Simulation summary

Calculations on an O atom (bonded to 1 Ga and 2 Zn; 3.29 Å from the defect) at interstitial H (charge -1; as a hydroxyl; nearest metals Ga at 2.4 Å, Zn at 2.6 Å, Zn at 2.7 Å, Zn at 3.1 Å and Ga at 3.2 Å) in amorphous GaZnO_x (Ga/Zn = 2/1) with r2SCAN (remark: such values missed their lab check; a learned potential made the glass; metals trap two of the electrons) yield a C_Q(¹⁷O) of 5.02 MHz and an EFG asymmetry parameter η of 0.54.
Calculations on an O atom (bonded to 3 Ga; 3.16 Å from the defect) at an O vacancy holding two H (charge +2; as one H on metal and a hydroxyl; the missing O was bonded to 3 Ga; nearest metals Ga at 1.9 Å, Ga at 2.2 Å, Ga at 2.3 Å, In at 3.5 Å and Ga at 3.7 Å) in amorphous InGaO_x (In/Ga = 1/5) with HSE06 on r2SCAN geometries (remark: such values missed their lab check; a learned potential made the glass) yield a C_Q(¹⁷O) of 5.74 MHz.
With r2SCAN, we obtain for an O atom (bonded to 3 In and 1 Ga; 3.04 Å from the defect) at interstitial H (charge +1; as a hydroxyl; nearest metals In at 2.3 Å, In at 2.5 Å, In at 2.8 Å, In at 2.8 Å and In at 2.8 Å) in amorphous InGaO_x (In/Ga = 2/1) (remark: such values missed their lab check; a learned potential made the glass) a C_Q(¹⁷O) of -2.57 MHz and an EFG asymmetry parameter η of 0.72.
With HSE06 on r2SCAN geometries, we obtain for an O atom (bonded to 3 Ga; 3.01 Å from the defect) at an O vacancy (charge 0; the missing O was bonded to 3 Ga; nearest metals Ga at 1.5 Å, Ga at 1.7 Å, Ga at 2.4 Å, Ga at 3.1 Å and Ga at 3.4 Å) in amorphous GaZnO_x (Ga/Zn = 5/1) (remark: such values missed their lab check; a learned potential made the glass) a C_Q(¹⁷O) of 5.60 MHz.